transition-state theory on optB88-vdW//r²SCAN+rVV10 predicts that H2 adsorbed on a full inhibitor layer of ethanol (bound by EtOH + OH* → C2H5O* + H2O; 3.4 per nm²) on a-SiO₂ slab with 4.1 surface OH per nm² (1.45 nm² slab cell, gas phase at 10 Pa) (remark: r2SCAN+rVV10 missed its lab check on layers' densities and losses; one patch of a glass that a learned potential made; the slab has a lower form) has a log10 of the fractional coverage of physisorbed or chemisorbed intact molecules in equilibrium with the gas at 250 °C, not counting reactions of -6.3.